Calculated properties

- gas-phase dissociative ionization e⁻ + Cu(OEt) → Cu⁺ + OEt + 2 e⁻: B2GP-PLYP-D3(BJ)//ωB97X-D3(BJ) (remark: not checked against measurements; a structure keeps a stray imaginary mode) thermodynamic threshold (T = 0 K) 10.37 eV
- Hf-substituted perovskite CaTiO3 (7 Hf on Ti sites per 8 formula units), single stress-free SQS cell, P-1: r2SCAN+rVV10 (remark: not checked against measurements) mean distance between calcium and its coordinating neighbours 2.444 Å, min. Ca bond length 2.302 Å, Ca-site ECoN 6.6, greatest distance of any Ca atom from its ideal site 0.33 Å, mean distance between hafnium and its coordinating neighbours 2.075 Å, min. Hf bond length 2.061 Å
- gas-phase dissociative ionization e⁻ + Zr(OtBu) → Zr⁺ + OtBu + 2 e⁻: PBE0-D3(BJ)//ωB97X-D3(BJ) (remark: not checked against measurements; an atom's spin-orbit lowering may be too small) thermodynamic threshold (T = 0 K) 11.19 eV
- hydroxylated (-111) surface of monoclinic ZrO2, with 4.5 bridging OH groups per nm², reaction O-H* + Zr(NMe2)4 → O-Zr(NMe2)3* + HNMe2 (Zr(NMe2)4 = tetrakis(dimethylamido)zirconium), in-plane cell area 1.33 nm², pressure of the gas 10 Pa: transition-state theory on HSE06-D3(BJ)//r2SCAN+rVV10 (remark: r2SCAN+rVV10 missed its lab check on sticking probabilities; a lower path may exist; includes a rearrangement of the surface) Arrhenius Ea of the reaction from the adsorbed state at 250 °C 0.38 eV, log10 of the forward rate constant from the adsorbed state (s⁻¹) at 250 °C 9.7
- PtSi (space group Pnma), (100) surface, outer planes as cut: Si/Pt2/Si/Si at depths of 0.0/1.0/2.0/2.8 Å, axes: 5.7 × 3.6 × 6.0 Å: RPBE//rev-vdW-DF2 (remark: not checked against measurements) vacuum work function 4.87 eV [experiment: PtSi (Pnma): work function = 5.4 eV (300 K)]
- elementary step NH2NH* → NH2N* + H* on β-Mo2N(001) (Mo/N termination): harmonic transition-state theory on optB88-vdW//rev-vdW-DF2 (remark: the same calculation in rev-vdW-DF2 missed its lab check on barriers) 200 °C forward rate constant, log10(k/s⁻¹) 1.1, 300 °C forward rate constant, log10(k/s⁻¹) 3.2, 400 °C forward rate constant, log10(k/s⁻¹) 4.7, log10 of the reverse rate constant in s⁻¹ at 300 °C, per site at unit coverages 0.9
- gaseous AlH2(OH2), name: aquadihydridoaluminium: ωB97M-V//ωB97X-D3(BJ) Al 3p weight in the hole orbital created by vertical ionization 58 %, Al 3s weight in the hole orbital created by vertical ionization 22 %, H 1s weight in the hole orbital created by vertical ionization 13 %, fraction of the vertically ionized orbital outside the occupied free-atom shells 7 %, r.m.s. radius of the orbital that loses an electron on vertical ionisation 1.8 Å
- near-interface Si_C in SiO2/4H-SiC (polar faces), 0.4 Å into 4H-SiC from interface 2 (C face, (000-1), 4H-SiC/SiO2), site bonded to 4 Si: HSE06 (remark: one site in one model; this method missed its lab check) isotropic part of the 29Si hyperfine tensor at the atom with the largest spin, charge state +1 -16.7 MHz
- beta-Si3N4 (space group No. 176), arsenic on the silicon site, total magnetization (μB): 0 for q = +1, 1 for q = 0: HSE06 (remark: one charge is never the lowest (negative U); such energies were too low in their lab check) Eem for electron capture at q = +1 (vertical, if radiative) 0.72 eV, E_abs for electron photoemission to the conduction band from q = 0 (vertical) 3.70 eV, photon energy of vertical emission on hole capture at charge 0, if radiative 2.06 eV, vertical optical transition energy for hole ionization at q = +1 5.05 eV
- 4H-SiC (space group No. 186), zinc on the carbon site, 4H, hexagonal C site, charge state -1, 1 unpaired electron, defect concentration 1×10²⁰ cm⁻³, free-carrier scattering neglected: HSE06 (partly with r2SCAN force constants) + T-matrix and Boltzmann transport (remark: the same calculation in r2SCAN missed its lab check on dopants that give free carriers; the defect's scattering is probably a little low; leaves out scattering by the defect's spin or reorientation; rough, as its electronic state depends on the k-points) average inverse phonon lifetime due to defects at 2 THz 16 ns⁻¹, average inverse phonon lifetime due to defects at 3 THz 400 ns⁻¹, average inverse phonon lifetime due to defects at 4 THz 110 ns⁻¹, average inverse phonon lifetime due to defects at 6 THz 230 ns⁻¹, average inverse phonon lifetime due to defects at 8 THz 200 ns⁻¹, average inverse phonon lifetime due to defects at 12 THz 160 ns⁻¹
- polar o-phase (Pca21) HfO2 (011) film with 8 layers of metal ions and vacuum on both sides, polar direction c, 37 Å² surface cell with 1 H⁺ attached to the negative face and 1 Cl⁻ to the positive face: r2SCAN+rVV10 (remark: not checked against measurements; sensitive to the arrangement of H; the k-mesh can miss a band edge) Eea relative to the bulk conduction-band edge (positively polarised face) 3.89 eV, χ (bulk CBM, P⁻ surface) 1.17 eV
- amorphous In-Ga-Zn oxide (In:Ga:Zn = 3:1:1), O atom (bonded to 3 In and 1 Ga; 2.66 Å from the defect) at an O vacancy (charge 0; the missing O was bonded to 3 In; nearest metals In at 1.7 Å, In at 1.8 Å, In at 2.2 Å, In at 3.2 Å and Ga at 3.6 Å): HSE06 on r2SCAN geometries (remark: such values missed their lab check; a learned potential made the glass) ¹⁷O quadrupole coupling C_Q (eQV_zz/h) 2.69 MHz
- B1-phase AlN with Sc occupying 50% of cation sites, relaxed lattice parameters and positions (zero stress), one Al24Sc24N48 SQS, no configurational averaging: r2SCAN+rVV10 effective coordination of Al atoms 5.8, average bond length lav of Al 2.093 Å, effective coordination of Sc atoms 5.9, average bond length lav of Sc 2.182 Å, effective coordination of N atoms 5.8, average bond length lav of N 2.133 Å
- amorphous hydrogenated silicon carbonitride (a-SiCN:H) containing 21 at.% hydrogen (Si46N32C26H28 model), reaction Si-C + H2O → Si-OH + H-C of one molecule with one Si-C bond, TS structure, single representative site, starting from Si-C length 1.9 Å, attacked Si coordination 2 N + 2 C, leaving C coordination 2 H + 2 Si, angles at C of 107, 110 and 112 deg to the bond: r2SCAN+rVV10 (remark: the glass is a bond-switching model) wavenumber of the imaginary mode with the remaining glass immobilised 649 cm^-1, Si(attacked)–C(leaving) distance 2.48 Å, Si–O_mol distance at the attacked Si 1.76 Å, O–H distance (O from the molecule, H the transferred atom) 1.04 Å, distance between the leaving C and the transferred H 1.55 Å
- organosilicate glass (SiCOH) with one methyl group to each Si (modelled as Si22C22O33H66), one Ar atom, at one cell's bottleneck, centred 1.81 Å from the nearest atom of the undisturbed glass, closest contact Ar to H 2.67 Å: r2SCAN+rVV10 (remark: the glass is a bond-switching model; the top is approximate, as no saddle converged) length of the activated jump 2.1 Å, max net atomic shift over the hop (glass atoms only) 1.6 Å, activation energy for that single hop out of the shallower well (coarser computational settings) 0.00 eV, migration energy Em for that individual jump from its deeper side, computed with coarser settings 0.10 eV
- SiH3SiH2SiH2 adsorbed on Si-terminated C54-TiSi2(111) precovered with 8.8 Br per nm², 1.36 nm² cell: r2SCAN+rVV10//rev-vdW-DF2 (remark: the same calculation in rev-vdW-DF2 missed its lab check on clean surfaces; the surface itself rearranges; the layer rearranges into a higher form than its reference, and a lower one may exist; the layer has a lower arrangement that the search missed; the search may have missed a lower arrangement of the layer; may include a further rebuilding of the surface; the layer is metastable) formation energy w.r.t. SiH4(g) + H2(g) 0.24 eV, change in adsorption energy relative to the clean surface (positive = weaker binding) 1.03 eV
- H at the coincidence interface of Cu(111) with Al-terminated wurtzite AlN(0001), one solute atom per 0.72 nm², matched at 13:9 surface cells, rotated by 13.9°, AlN strained by -2.2% and -2.2%: PBEsol (remark: the same calculation in r2SCAN missed its lab check; an idealized interface, with no sites tried inside the AlN; the conductor would break within itself first; includes a transfer of charge that parted faces wouldn't have) Rice-Wang strengthening energy per solute atom (positive = strengthening, negative = embrittling), solute remaining on the AlN surface -1.01 eV
- atomic N adsorbed on bare anatase TiO2(101), at an adsorbate coverage of 0.86 per square nanometre: RPBE-D3//r2SCAN+rVV10 (remark: not checked against measurements) Ead (negative values indicate attraction to the surface) -1.83 eV, adsorption energy E_ads, with ½ E(N2) as the adsorbate reference 3.23 eV
- Ga1 P1 (space group No. 186), shear displacement of 1/3[-12-10] across the (10-10) slip plane, narrowly spaced planes, interplanar spacing 1.11 Å: PBEsol on r2SCAN geometries (remark: not checked against measurements) unstable SFE with out-of-plane relaxation only 1977 mJ/m²
- Ruddlesden-Popper-type Ca2ZrO4, under stress-free conditions: r2SCAN+rVV10 (remark: not checked against measurements) energy relative to 1 perovskite CaZrO3 + 1 rock-salt CaO 302.7 meV per formula unit
- AlN in the flat-layer P6_3/mmc-type hexagonal structure (planarity imposed), with Ca on 4.17% and Zr on 4.17% of cation sites, relaxed lattice parameters and positions (zero stress), one Al44Ca2Zr2N48 SQS, no configurational averaging: LDA (remark: not checked against measurements) total energy relative to the wurtzite structure 156.7 meV per formula unit
- Al2 Cu1 (space group No. 140), interstitial N paired with interstitial O, θ-phase supercell with 96 sites, d(N–O) = 4.93 Å, no host neighbors in common, N–Al CN = 4, O–Al CN = 4: r2SCAN change in total relaxation volume on association of the two defects 0.6 Å³, maximum displacement d_max of the host atoms 0.22 Å, N Bader charge -2.42 e, minimum N-Al distance 1.86 Å, O Bader charge -1.83 e, minimum O-Al distance 1.92 Å
- NbHCp2 adsorbed on Si-terminated NbSi2(10-12): RPBE//rev-vdW-DF2 (remark: the same calculation in rev-vdW-DF2 missed its lab check) formation energy (reference species: Nb(s), CH4(g), H2(g)) 11.79 eV
- Al(CH3)F2* → AlF2* + CH3* on Mo(321): RPBE//rev-vdW-DF2 reaction barrier measured from the adsorbed reactant 0.12 eV, Ea,app (from the gas-phase reactant) -1.45 eV
- amorphous InGaZnO4 quenched at 270 K/ps, In atom (bonded to 5 O; 3.09 Å from the defect) at interstitial H (charge +1; as a hydroxyl; nearest metals In at 2.7 Å, Zn at 2.8 Å, In at 2.8 Å, In at 3.1 Å and In at 3.1 Å): LAK on r2SCAN geometries (remark: such values missed their lab check, which had only other elements; a learned potential made the glass; includes a lasting rearrangement of the glass) ¹¹⁵In nuclear quadrupole coupling constant (C_Q) 310 MHz
- intermediate in the aqueous cleavage of the Hf-O bond of Hf(OH)3-OY(OH)2(H2O) (a cluster model of doped or mixed HfO2) by HF, 3 further explicit waters, etchant at 1 mol/L, a path on which the metal first binds the new group; at this point: with the bond whole and a new group other than water on the metal: ωB97M-V/SMD//B3LYP-D4 Hf(central)–O(leaving) Wiberg index 0.43, IAO charge on the central Hf atom 1.73 e, intrinsic atomic orbital (IAO) charge of the departing oxygen -0.83 e, new-bond Hf–F Wiberg index 0.61
- α-cristobalite SiO2(101) with 4.9 single Si-OH groups per nm², reaction Al-O-H* + Hf(NMe2)4 → Al-O-Hf(NMe2)3* + HNMe2 (next cycle's ligand exchange; following O-H* + AlMe3 → O-AlMe2* + CH4 and then O-AlMe2* + H2O → O-AlMe(OH)* + CH4 and then O-AlMe(OH)* + H2O → O-Al(OH)2* + CH4; the grafted Al is bonded to one O and one OH of the surface), periodic surface cell, 1.63 nm²: r2SCAN+rVV10 ΔE_ZPE of adsorption, prior to reaction 0.05 eV
- amorphous In-Ga-Zn oxide (In:Ga:Zn = 5:1:6), In atom (with a share of the trapped electrons; neighbours O at 2.10, 2.12 and 2.15 Å; nearest metal Zn at 2.91 Å; 3.0 Å from the defect) at interstitial H (charge -1; as a hydroxyl; nearest metals In at 2.5 Å, In at 2.6 Å, Zn at 2.6 Å, Zn at 2.7 Å and In at 2.9 Å): LAK on r2SCAN geometries (remark: such values missed their lab check, which had only other elements; a learned potential made the glass; it may ionize in a larger cell; metals trap two of the electrons, and in HSE06 such forms are almost never as stable as charge +1; includes a lasting rearrangement of the glass) ¹¹⁵In nuclear quadrupole coupling constant (C_Q) 311 MHz, asymmetry ηQ of the quadrupole coupling tensor 0.38
- amorphous InGaZnO_x (In/Ga/Zn molar ratio 1/4/1), In atom (bonded to 5 O; to 6 O without the defect; 3.17 Å from the defect) at interstitial H (charge -1; as a hydroxyl; nearest metals Ga at 2.6 Å, In at 2.7 Å, In at 2.8 Å, In at 2.9 Å and Zn at 2.9 Å): LAK on r2SCAN geometries (remark: such values missed their lab check, which had only other elements; a learned potential made the glass; metals trap two of the electrons, and in HSE06 such forms are almost never as stable as charge +1; includes a lasting rearrangement of the glass) ¹¹⁵In nuclear quadrupole coupling constant (C_Q) -143 MHz
- Br-passivated Si(100)-2×1 surface made up of Br–Si–Si–Br dimers, band of the Si-Br stretch of Br bonded to Si (mixed with the motion of the slab's own bonds; 8 modes per cell), supercell cross-section 1.2 nm²: r2SCAN+rVV10 (remark: less sure, as it couples to atoms that were held) ω_harm (intensity-weighted mean) 473 cm^-1
- oxygen interstitial near the heterointerface of an amorphous SiO2 film on amorphous InGaZnO4, site in a-InGaZnO4 at 1.1 Å from interface no. 2, bound to 3 In in the +2 state and to 1 Ga plus 2 Zn in the -2 state, Fermi energy at the a-InGaZnO4 valence band edge, vs. O2 molecules: HSE06 (remark: one site in one model; not checked against measurements) defect formation energy E_f for q = -1 2.90 eV
- gaseous TiCp2Me2⁻, doublet, anion of: bis(cyclopentadienyl)dimethyltitanium: ωB97X-D3(BJ) Hirshfeld spin on each CH₃ ligand 0.03